formula, symmetry, system, method, remark, result
PdK₂Cl₄, "P4/mmm, No. 123", "+3.6% biaxial strain in the (100) plane, other dimensions held", GGA-PBEsol, doubtful, hole mass (harmonic mean over directions) 5.857 m_e
AlIn₃P₄, "P4̄3m, No. 215", -, r2SCAN+D3(BJ)-ATM, -, volume 24 Å³ per atom